First-principles data

RbAg5S3 (space group #190); DFT (r2SCAN); electron mass (in the ab plane) 0.21 m_e; electron mass (along c) 0.17 m_e
AlS (space group #166); r²SCAN+rVV10; electron mass (in the ab plane) 0.50 m_e; electron mass (along c) 0.45 m_e
Rb6H2ICl3 (space group C2/m); r²SCAN+rVV10; electron mass (along b) 0.65 m_e; electron mass (at 3° from the normal to the ab plane) 0.75 m_e; electron mass (at 3° from a) 1.7 m_e
Hg2SnF8 (space group #12); DFT (r2SCAN); electron mass (at 8° from a) 0.38 m_e; electron mass (at 8° from the normal to the ab plane) 0.42 m_e; electron mass (along b) 0.50 m_e